With HSE06 on r²SCAN geometries, we obtain for an extra Mo atom in amorphous Ta2O5 (charge 0, mean over cells' lowest sites) (remark: not checked against measurements; a learned potential made the glass) an insertion energy relative to an isolated Mo atom of -2.38 eV.
With PBEsol on rescaled r²SCAN geometries, we obtain for P bound to the Ti vacancy in orthorhombic titanium silicide TiSi<sub>2</sub> (Fddd) (P coordinated by 7 Si and 4 Ti, one Si displaced from its own site onto the Ti sublattice, vacancy formation energy included, P supplied by PH<sub>3</sub> with H<sub>2</sub> released, removed Ti referenced to elemental Ti) (remark: not checked against measurements) a solution energy E<sub>sol</sub> excluding zero-point energy of 3.74 eV and a heat of solution with the ZPE correction calculated in r2SCAN of 3.55 eV.
Calculations on interstitial H in Ti (P63/mmc) (most stable site, H taken from H2 gas) with RPBE on rescaled r²SCAN geometries yield a solution energy E<sub>sol</sub> excluding zero-point energy of -0.29 eV and a heat of solution with the ZPE correction calculated in r2SCAN of -0.25 eV.
With r²SCAN+rVV10 on r²SCAN geometries, we obtain for an extra Ca atom in organosilicate glass (SiCOH), CH<sub>2</sub> bridge fraction 25% (charge state 0, averaged over the lowest-energy site in each cell) (remark: not checked against measurements; the glass is a bond-switching model) an incorporation energy with respect to bulk Ca of -0.26 eV and an insertion energy relative to an isolated Ca atom of -2.50 eV.
With optB86b-vdW on r²SCAN geometries, we obtain for a Cu<sub>C</sub> center in hexagonal molybdenum carbide MoC (P-6m2) (chemical-potential range limited by precipitation of the pure elements or by vacancies forming spontaneously, without other compounds as competing phases) (remark: not checked against measurements) an E<sub>sol</sub>(Cu), Mo-rich, μ_Cu = E<sub>bulk</sub>(Cu) of 5.01 eV and an E<sub>sol</sub>(Cu), C-rich, μ_Cu = E<sub>bulk</sub>(Cu) of 5.46 eV.
Calculations on a Pd<sub>Ti</sub> center in cubic titanium nitride TiN (Fm-3m) (chemical-potential range limited by precipitation of the pure elements or by vacancies forming spontaneously, without other compounds as competing phases) with RPBE on r²SCAN geometries (remark: not checked against measurements) yield an E<sub>sol</sub>(Pd), Ti-rich, μ_Pd = E<sub>bulk</sub>(Pd) of 4.82 eV and an E<sub>sol</sub>(Pd), N-rich, μ_Pd = E<sub>bulk</sub>(Pd) of 3.06 eV.
With DD-PBE0 on r²SCAN geometries, we obtain for silver interstitial in amorphous Na<sub>2</sub>Si<sub>2</sub>O<sub>5</sub> (charge state +2, E<sub>F</sub> at midgap, averaged over the lowest-energy site of each cell) (remark: not checked against measurements; a learned potential made the glass) an insertion energy relative to an isolated Ag atom of 0.78 eV.
Calculations on an extra Co atom in amorphous SiOCN with 11% H (charge 0, mean over cells' lowest sites) with DFT-r2SCAN (remark: not checked against measurements; the glass is a bond-switching model) yield an incorporation energy with respect to bulk Co of 1.90 eV and an insertion energy relative to an isolated Co atom of -2.72 eV.
With RPBE on r²SCAN geometries, we obtain for a Ru<sub>N</sub> center in tetragonal titanium nitride Ti<sub>2</sub>N (P4<sub>2</sub>/mnm) (remark: not checked against measurements) a dissolution energy of Ru with bulk Ru and N<sub>2</sub> as reference states of 6.39 eV.
With PBEsol on rescaled r²SCAN geometries, we obtain for a Cl<sub>i</sub> center in cubic Au-Al compound AuAl<sub>2</sub> (Fm-3m) (Cl at its most stable position, relative to Cl<sub>2</sub> gas) (remark: not checked against measurements) a solution energy E<sub>sol</sub> excluding zero-point energy of 2.20 eV and a heat of solution with the ZPE correction calculated in r2SCAN of 2.21 eV.
With optB86b-vdW on r²SCAN geometries, we obtain for a Sn<sub>Ta</sub> center in trigonal tantalum nitride Ta<sub>2</sub>N (P-31m) (chemical-potential range limited by precipitation of the pure elements or by vacancies forming spontaneously, without other compounds as competing phases) (remark: not checked against measurements) an E<sub>sol</sub>(Sn), Ta-rich, μ_Sn = E<sub>bulk</sub>(Sn) of 3.63 eV and an E<sub>sol</sub>(Sn), N-rich, μ_Sn = E<sub>bulk</sub>(Sn) of 2.08 eV.
Calculations on one N2 molecule in organosilica glass (SiCOH) with Si:CH3 = 3:1 (model composition Si<sub>30</sub>C<sub>10</sub>O<sub>55</sub>H<sub>30</sub>) (most stable site in a single supercell, center 3.24 Å from the nearest unperturbed host atom, shortest guest–host distance d(N–H) = 2.99 Å) with rev-vdW-DF2 on r²SCAN+rVV10 geometries (remark: not checked against measurements; the glass is a bond-switching model) yield a gas insertion energy E<sub>ins</sub> (w.r.t. the free gas, negative for binding) of -0.29 eV.
Calculations on H bound to the V vacancy in hexagonal vanadium nitride VN (P-6m2) (V vacancy creation plus H insertion beside 1 N, chemical potentials set by H<sub>2</sub> gas and pure vanadium) with RPBE on rescaled r²SCAN geometries (remark: not checked against measurements) yield a solution energy E<sub>sol</sub> excluding zero-point energy of 4.55 eV and a heat of solution with the ZPE correction calculated in r2SCAN of 4.70 eV.
Calculations on one Ar atom in a-SiC:H with 42 at.% H (modeled as Si<sub>40</sub>C<sub>44</sub>H<sub>60</sub>) (most stable site in a single supercell, center 2.14 Å from the nearest unperturbed host atom, shortest guest–host distance d(Ar–H) = 2.22 Å) with PBE0-D3(BJ) on r²SCAN+rVV10 geometries (remark: not checked against measurements; the glass is a bond-switching model) yield a gas insertion energy E<sub>ins</sub> (w.r.t. the free gas, negative for binding) of 0.36 eV.
Calculations on one Ar atom in hydrogenated amorphous silicon (a-Si:H) containing 10% hydrogen (H<sub>12</sub>Si<sub>108</sub> supercell) (most stable site in a single supercell, center 2.31 Å from the nearest unperturbed host atom, shortest guest–host distance d(Ar–H) = 2.47 Å) with r²SCAN+rVV10 (remark: not checked against measurements; a learned potential made the glass) yield a gas insertion energy E<sub>ins</sub> (w.r.t. the free gas, negative for binding) of 0.08 eV and a zero-point energy correction to the solution energy of 0.02 eV.
With rev-vdW-DF2 on r²SCAN+rVV10 geometries, we obtain for one CO2 molecule in amorphous phase of SiO<sub>2</sub> (guest in the most stable position of one cell, its centre 3.04 Å from the nearest atom of the empty glass, nearest guest–host pair O–O at 3.04 Å) (remark: not checked against measurements; a learned potential made the glass) a gas insertion energy E<sub>ins</sub> (w.r.t. the free gas, negative for binding) of -0.48 eV.
With RPBE on r²SCAN geometries, we obtain for a Ni<sub>C</sub> center in hexagonal tungsten carbide WC (P-6m2) (chemical-potential range limited by precipitation of the pure elements or by vacancies forming spontaneously, without other compounds as competing phases) (remark: not checked against measurements) an E<sub>sol</sub>(Ni), W-rich, μ_Ni = E<sub>bulk</sub>(Ni) of 5.02 eV and an E<sub>sol</sub>(Ni), C-rich, μ_Ni = E<sub>bulk</sub>(Ni) of 5.42 eV.
With PBEsol on r²SCAN geometries, we obtain for an interstitial Cu in PSG, P/Si = 0.125 (charge state 0, averaged over the lowest-energy site in each cell) (remark: not checked against measurements; the glass is a bond-switching model) an incorporation energy with respect to bulk Cu of 3.07 eV and an insertion energy relative to an isolated Cu atom of -1.00 eV.
With DFT-r2SCAN, we obtain for cobalt interstitial in amorphous HfO<sub>2</sub> (charge state +2, E<sub>F</sub> at midgap, averaged over the lowest-energy site of each cell) (remark: not checked against measurements; a learned potential made the glass) an incorporation energy with respect to bulk Co of 0.80 eV and an insertion energy relative to an isolated Co atom of -3.83 eV.
Calculations on Al on Si's site in WSi2 (I4/mmm) (rich limits set by the pure elements or spontaneous vacancies, ignoring other compounds) with DFT-r2SCAN (remark: not checked against measurements; may not be converged with the cell's size) yield an E<sub>sol</sub>(Al), W-rich, μ_Al = E<sub>bulk</sub>(Al) of -0.59 eV and an E<sub>sol</sub>(Al), Si-rich, μ_Al = E<sub>bulk</sub>(Al) of -0.12 eV.
Calculations on one HF molecule in organosilicate glass (SiCOH) with one methyl group to each Si (modelled as Si22C22O33H66) (at one cell's lowest site, centred 2.61 Å from the nearest atom of the undisturbed glass, closest contact H to O 1.70 Å) with PBE0-D3(BJ) on r²SCAN+rVV10 geometries (remark: not checked against measurements; the glass is a bond-switching model) yield a gas insertion energy E<sub>ins</sub> (w.r.t. the free gas, negative for binding) of -0.51 eV.
Calculations on one H2O molecule in amorphous phase of Si<sub>2</sub>N<sub>2</sub>O (most stable site in a single supercell, center 3.14 Å from the nearest unperturbed host atom, shortest guest–host distance d(H–N) = 2.48 Å) with r²SCAN+rVV10 (remark: not checked against measurements; a learned potential made the glass; for the intact gas, which may also react with the glass) yield a gas insertion energy E<sub>ins</sub> (w.r.t. the free gas, negative for binding) of -0.64 eV and a zero-point energy correction to the solution energy of 0.05 eV.
Calculations on rhodium interstitial in amorphous Si<sub>3</sub>N<sub>4</sub> (charge state +2, E<sub>F</sub> at midgap, averaged over the lowest-energy site of each cell) with DFT-r2SCAN (remark: not checked against measurements; a learned potential made the glass; the guest binds to a flaw of the glass in some cells) yield an incorporation energy with respect to bulk Rh of 3.62 eV and an insertion energy relative to an isolated Rh atom of -1.79 eV.
With HSE06 on r²SCAN geometries, we obtain for an extra Cu atom in amorphous MgAl2O4 (charge +1, Fermi level at mid-gap, mean over cells' lowest sites) (remark: not checked against measurements; a learned potential made the glass) an insertion energy relative to an isolated Cu atom of -2.19 eV.
Calculations on Cu on Ru's site in RuAl (Pm-3m) (rich limits set by the pure elements or spontaneous vacancies, ignoring other compounds) with DFT-r2SCAN (remark: not checked against measurements) yield an E<sub>sol</sub>(Cu), Ru-rich, μ_Cu = E<sub>bulk</sub>(Cu) of 0.20 eV and an E<sub>sol</sub>(Cu), Al-rich, μ_Cu = E<sub>bulk</sub>(Cu) of -1.23 eV.
Calculations on interstitial Pt in MoSi2 (I4/mmm) with RPBE on r²SCAN geometries (remark: not checked against measurements; may not be converged with the cell's size) yield an E<sub>sol</sub>(Pt) vs. bulk Pt of 3.64 eV.
With RPBE on r²SCAN geometries, we obtain for a Ru<sub>C</sub> center in hexagonal vanadium aluminum carbide V<sub>2</sub>AlC (P6<sub>3</sub>/mmc) (remark: not checked against measurements) a solution energy of Ru relative to bulk Ru and diamond of 5.33 eV.
Calculations on F bound to the Pd vacancy in hexagonal palladium silicide Pd<sub>2</sub>Si (P-62m) (the lowest of the inequivalent Pd sites, F next to 1 Si, including the vacancy's formation, F taken from HF with release of H2, removed Pd referred to the pure element) with RPBE on rescaled r²SCAN geometries (remark: not checked against measurements) yield a solution energy E<sub>sol</sub> excluding zero-point energy of 2.40 eV and a heat of solution with the ZPE correction calculated in r2SCAN of 2.35 eV.
With RPBE on rescaled r²SCAN geometries, we obtain for P trapped at a vacancy of Si in NiSi (Pnma) (P next to 6 Ni and 2 Si, including the vacancy's formation, P taken from P2 gas, removed Si referred to the pure element) (remark: not checked against measurements) a solution energy E<sub>sol</sub> excluding zero-point energy of -0.41 eV and a heat of solution with the ZPE correction calculated in r2SCAN of -0.38 eV.
Calculations on a Cu<sub>Ta</sub> center in hexagonal tantalum nitride Ta<sub>5</sub>N<sub>6</sub> (P6<sub>3</sub>/mcm) (lowest-energy inequivalent site) with RPBE on r²SCAN geometries (remark: not checked against measurements) yield a dissolution energy of Cu with elemental bulk Cu and Ta as reference states of 1.73 eV.
With r²SCAN on r²SCAN+rVV10 geometries, we obtain for one Cl2 molecule in FSG dielectric (SiOF) with [F] = 7 at.% (Si<sub>36</sub>F<sub>8</sub>O<sub>68</sub>) (most stable site in a single supercell, center 2.8 Å from the nearest unperturbed host atom, shortest guest–host distance d(Cl–O) = 2.82 Å) (remark: not checked against measurements; the glass is a bond-switching model) a gas insertion energy E<sub>ins</sub> (w.r.t. the free gas, negative for binding) of -0.02 eV.
With rev-vdW-DF2 on r²SCAN+rVV10 geometries, we obtain for one CO2 molecule in amorphous silicon oxycarbide with 9% C and no H (modelled as Si42C10O64) (at one cell's lowest site, centred 2.9 Å from the nearest atom of the undisturbed glass, closest contact C to O 2.90 Å) (remark: not checked against measurements; the glass is a bond-switching model; for the intact gas, which may also react with the glass) a gas insertion energy E<sub>ins</sub> (w.r.t. the free gas, negative for binding) of -0.49 eV.